DFT results

1. orthorhombic LaPdZn in Pnma, #62: BEEF-vdW density of states within about 0.4 eV of the Fermi level 0.689 states/eV per atom
2. triclinic Sb₉Se₄S₂ in P1̄, #2: DFT-PBEsol density of states within about 0.4 eV of the Fermi level 0.366 states/eV per atom